DFT results

| Compound | Space group | Theory | G [GPa] | Young modulus [GPa] | experimental value |
|---|---|---|---|---|---|
| CrGaNV | Pmma | r2SCAN | 104 | 254 | - |
| O6Ti3Y | Ia-3 | r2SCAN+U | 63 | 170 | - |
| O2Si | Pnma | r2SCAN | 71 | 140 | O2Si (amorphous): Young's modulus 72.4 GPa (fiber); O2Si (amorphous, fused silica): shear modulus 31.2 GPa (listed as c44 of the isotropic solid) |
| Ge | Ia-3 | r2SCAN | 51 | 122 | Ge (Fd-3m): shear modulus 54.6 GPa, Young's modulus 128 GPa |
| AsBa3Bi | Pnma | r2SCAN+rVV10 | 11 | 30 | - |
| FeHNiO6Te | Pc | r2SCAN+U | 89 | 222 | - |
| GaMgNbO6Zn | R3 | PBEsol | 72 | 190 | - |
| Ba4Gd3O15Y5 | Pm | r2SCAN | 56 | 145 | - |
| Nb6Mn6Ge3SiBAs | P3 | r2SCAN | 98 | 245 | - |
| F6NbV | P-1 | r2SCAN+U | 17 | 38 | - |
| GeLi10Ni4O11 | P-1 | r2SCAN+U | 35 | 95 | - |
| BeFeSi | Fdd2 | r2SCAN | 162.4 | 390 | - |
| Be2BCN | Pmmn | r2SCAN | 159 | 373 | - |
| InGaGe2Te | R3m | r2SCAN+rVV10 | 19 | 48 | - |
| NaSnY | P4/nmm | r2SCAN | 27 | 66 | - |
| Fe2O3 | C2/m | r2SCAN+U | 61 | 162 | Fe2O3 (hematite, R-3c): shear modulus 94 GPa, Young's modulus 275 GPa |
| pyrochlore Y2Hf2O7 | Fd-3m | r2SCAN | 103 | 260 | - |
| H3Mn7Nb2Ta4 | R32 | r2SCAN | 93 | 227 | - |
| Co3Se4 | Cmmm | r2SCAN | 28 | 75 | - |
| Mo3O8 | P2/c | r2SCAN+U | 13 | 34 | - |
| Ba2Fe2O5 | Ama2 | r2SCAN | 46 | 118 | - |
| Ba3O7V2 | P21/c | r2SCAN | 23 | 61 | - |
| NbO5V | Pnma | r2SCAN | 28 | 69 | - |
| ThSi | Fm-3m | r2SCAN+rVV10 | 45 | 117 | - |